DFT results

According to DFT (r2SCAN), InZnTiHf (space group P4mm, tetragonal) (-1.2% biaxial strain parallel to (001)) has a lowest zone-center optical phonon frequency (negative if imaginary) of 92.77 cm⁻¹. At the DFT (PBEsol) level, MoTi5 (space group Cmmm, orthorhombic) shows an atomic volume of 16.3 Å^3/atom.